DFT results

isolated neutral Mg–Kr atom pair, ΔE = E_pair − ΣE_atom, lowest electronic state identified
functional: scalar-relativistic r2SCAN
remark: not checked against measurements
energy relative to the separated atoms at R = 1.8 Å: 5.795 eV
energy relative to the separated atoms at R = 2 Å: 3.138 eV
energy relative to the separated atoms at R = 2.2 Å: 1.806 eV
energy relative to the separated atoms at R = 2.4 Å: 1.097 eV
energy relative to the separated atoms at R = 2.6 Å: 0.691 eV
energy relative to the separated atoms at R = 2.8 Å: 0.442 eV